{"compound": "AlB2-type YB2", "method": "anisotropic Eliashberg theory in r2SCAN", "anisotropic Migdal–Eliashberg critical temperature Tc calculated with r²SCAN [K]": 1.1}